FeGaAl (space group #47) by PBEsol → calculated E$_g$ 0.00 eV
Pt2AgAuGa4 (space group Pm), +2% biaxial strain in the (010) plane, other dimensions held by optB88-vdW → electronic density of states near the Fermi level (within about 0.2 eV) 0.278 states/eV per atom
SrTa$_4$O$_{11}$ (space group #182) by HSE06 → calculated E$_g$ 5.02 eV
Ca$_2$AuO$_2$Cl (space group #166), -2% biaxial strain in the (0001) plane by HSE06 → electron band mass 0.51 m₀
SnCd$_3$SSe$_3$ (space group #107) by MACE-MPA-0 (machine-learned potential) (remark: without LO-TO splitting) → ω$_{max}$(Γ) 187 1/cm
InAlSe$_2$ (space group #122), at 1 GPa by HSE06 → calculated direct band gap 2.234 eV, harmonic average of the effective mass of holes over crystal directions 0.428 m₀
LaOsAl$_4$ (space group #51), +2.4% biaxial strain in the (010) plane by vdW-DF-cx → electronic density of states near the Fermi level (within about 0.4 eV) 0.415 states/eV per atom
Ca$_2$Sn$_4$Se$_3$S$_3$ (space group #10) by PBEsol (remark: doubtful: the gap is so narrow that the bands may be inverted) → electron band mass 0.16 m₀
Si$_4$AsN$_3$O$_2$ (space group #9), P1 order with 31% unlike pairs by HSE12 → calculated E$_g$ 4.52 eV
C14H12N2O4 (space group P-1) by rVV10 (remark: doubtful) → harmonic average of the effective mass of holes over crystal directions 3.977 m₀
Ga$_4$Al$_3$SbAs$_6$ (space group #160) by TASK → electron band mass 0.09 m₀
Hf4Mo (space group R-3m) by PBEsol+DMFT → largest paramagnetic-state d-shell local moment at long times 0.087 Bohr magnetons, maximum instantaneous local moment of a d shell 1.703 Bohr magnetons, m*/m$_{band}$ 1.024
LuVO$_3$ perovskite, at 10 GPa by PBEsol → magnetization M 0.40 Bohr magnetons per atom
Be$_{12}$Ti (space group #139) by r2SCAN → electronic density of states near the Fermi level (within about 0.4 eV) 0.199 states/eV per atom
KTlC$_2$O$_6$ (space group #148) by RPA@r2SCAN → ΔH$_f$ -1.42 eV/atom
Rb$_3$TaTe$_4$ (space group #217) by optB86b-vdW → electron band mass 0.80 m₀
LaCoPtSi$_2$ (space group #129), spins ferromagnetic by OFR2 (remark: doubtful: it includes the strain energy of another functional's geometry) → ΔH$_f$ -0.92 eV/atom
Ta5C3As2 (space group R-3m) by PET-OMat-S (machine-learned potential) → Hill shear modulus 131.3 GPa, VRH-averaged elastic modulus E 330.4 GPa, stiffness matrix element C11 360.9 GPa, stiffness matrix element C12 113.2 GPa, stiffness matrix element C13 181.3 GPa, stiffness matrix element C33 396.7 GPa
Co$_2$Ga$_2$Sn (space group #164) by HSE12 (remark: without LO-TO splitting) → ω$_{max}$(Γ) 271 1/cm
Cu$_{12}$Si$_5$ (space group #155) by PET-OMat-S (machine-learned potential) → cell volume per atom 12.3 Å3/atom
matlockite-type gadolinium oxide chloride, +3% uniaxial strain along [001] by PBEsol → mean transverse normal strain -0.787 %
ScGe$_2$SbTe$_5$ (space group #156), +2% biaxial strain in the (0001) plane, other dimensions held by GW (G0W0@r2SCAN) → calculated direct band gap 0.726 eV
AuCu$_3$Sn$_4$ (space group #164) by PET-MAD-S 1.6 (machine-learned potential) → stiffness matrix element C44 35.90 GPa, polycrystalline Poisson's ratio ν (Hill average) 0.346, isotropic aggregate V$_P$ 3.656 km s⁻¹, polycrystalline transverse sound velocity 1.774 km s⁻¹, Debye temperature derived from elastic moduli 219.7 K
ZrPt$_2$S$_4$Se$_2$ (space group #156) by PBEsol0 → calculated E$_g$ 1.43 eV
SnH$_3$Br (space group #36) by r2SCAN+D3(BJ) → ΔH$_f$ -0.11 eV/atom
NaH$_2$I (space group #11) by rev-vdW-DF2 → lattice constant a 4.470 angstrom, cell length b 4.501 angstrom, density 2.591 g cm⁻³, conventional unit-cell parameter β 91.74 deg
NaAlSe$_2$ (space group #164) by SevenNet-0+D3(BJ) (machine-learned potential) → ΔH$_f$ -1.03 eV/atom
nickel(II) selenite (NiSeO$_3$) (space group #62), -1.5% biaxial strain in the (001) plane by PBEsol (remark: not the ground state) → magnetization M 0.40 Bohr magnetons per atom
Cs$_2$GeClBr$_3$ (space group #71) by r2SCAN (remark: doubtful) → optical reflectivity at a wavelength of 589 nm 16.69 %, k at 589 nm 0.548
Co$_6$PtGe$_4$ (space group #156), +1.5% biaxial strain in the (0001) plane by LDA → magnetization M 0.27 Bohr magnetons per atom
Ni2In-type strontium difluoride (space group #194), at 12 GPa by mBJ → median photon energy hν for optical transitions 19.16 eV
In$_2$GaYN$_4$ (space group #38) by PBEsol (remark: doubtful: the gap is so narrow that the bands may be inverted) → harmonic average of the effective mass of holes over crystal directions 1.096 m₀